{"formula": "amorphous SiO2 with 4.1 OH per nm²", "case": "(2,4-dimethylpentadienyl)(ethylcyclopentadienyl)ruthenium adsorbed on a full inhibitor layer of (dimethylamino)trimethylsilane (bound by SiMe3(NMe2) + H* → SiC3H9* + C2H7N; 2.8 per nm²), less one molecule per cell,, 1.45 nm² cell", "xc": "transition-state theory on HSE06-D3(BJ)//r2SCAN+rVV10", "remark": "not checked against measurements; one patch of a glass that a learned potential made; the slab has a lower form; with estimated vibrations", "Arrhenius activation energy of molecular desorption (250 °C) [eV]": 0.75, "log10 of the rate constant of molecular desorption in s⁻¹ (150 °C)": 9.9, "log10 of the rate constant of molecular desorption in s⁻¹ (250 °C)": 11.7, "log10 of the rate constant of molecular desorption in s⁻¹ (350 °C)": 12.8}